DFT results

Compound; Symmetry; Case; Theory; Average outward breathing displacement of the defect's nearest neighbours [Å]; Maximum host-atom displacement [Å]
rock-salt AgCl; Fm-3m; neutral Ag vacancy, 32-atom cell; PBE; 0.118; 0.118
MnCrO4; No. 65; neutral Mn vacancy (V(Mn)), 24-atom supercell; PBEsol; 0.208; 0.270